TiNi5 in Cmmm
functional: EAM (force field)
average volume per atom: 11.7 Å³ per atom

Hf4GaAsN2 in P-6m2, (11-20) surface, 8.2 Å film
functional: r²SCAN
γ_surf: 1.83 J/m²

double perovskite Ba₂CaTeO₆, (110) face, 5.9 Å film
functional: PET-OMAD-S+D3(BJ) (machine-learned potential)
γ_surf: 1.42 J/m²

Cs2NaMnH6 in P-3m1
functional: MACE-MPA-0 (machine-learned potential)
lowest optical phonon frequency at Γ (imaginary shown as negative): 45.44 cm-1

Sc₂Ni₆B (scandium nickel boride) in Fm-3m, (111) face, 13.0 Å film
functional: PBEsol
WF: 4.52 eV

ZrSnSe₄ (zirconium tin selenide) in Cmc2₁, free-standing 2D crystal, 2 layers
functional: MS-PBEl
electron affinity: 4.05 eV

CsKI2O6 in Pm
functional: r²SCAN
remark: doubtful: the cell and its end members may not have kept one structure
energy relative to the composition-weighted average of CsIO₃ and KIO₃ in their Pmn21 forms: 7.087 meV/atom

CaTlI3 in P21/m, sheet, 4 layers
functional: HISS+SOC
electron affinity: 2.71 eV

Cd4ZnS5 in I-4, N substituting for S (next to 4 Cd), 6.67% N
functional: DD-RSH-CAM
calculated largest eigenvalue gap in the neighborhood of the Fermi level: 1.213 eV
calculated highest occupied to lowest unoccupied eigenvalue gap: 0.800 eV
net spin magnetic moment per cell: 0.999 Bohr magnetons
highest spin magnetic moment among all atomic sites: 0.515 Bohr magnetons

PdNi₃N (palladium nickel nitride) in Cm
functional: PBEsol
remark: doubtful: the average over energy may be far from the value at the Fermi level itself, and can even change the other way
mean density of states in a window of roughly ±0.4 eV centred on EF: 1.019 states/eV per atom

CdS (cadmium sulfide) in P4₂/mnm, (110) face, 17.5 Å film
functional: r²SCAN
remark: doubtful
WF: 4.83 eV
expt.: CdS (P63mc): work function = 4.7 eV

ZnRhF₆ (zinc rhodium fluoride) in R-3, (10-10) face, 4.3 Å film
functional: r²SCAN
ionisation energy: 8.83 eV

LiYB₄H₁₆ in P-42m
functional: r2SCAN+D3(BJ)
remark: doubtful
unit-cell parameter c: 5.446 Å

Ti-Ta-Ru compound Ti₂TaRu₃ in Cmmm, (010) face, 13.0 Å film
functional: vdW-DF3-opt1
remark: doubtful: it includes the strain energy of another functional's geometry
γ_surf: 2.66 J/m²

Ru₂GeSi in Fm-3m, (110) face, 4.2 Å film
functional: HSEsol
remark: doubtful
mean density of states in a window of roughly ±0.2 eV centred on EF: 0.459 states/eV per atom

AgCd2TlS4 in I-42m, O substituting for S, 1 in 16
functional: SevenNet-l3i5+D3(BJ) (machine-learned potential)
substitution energy: -0.32 eV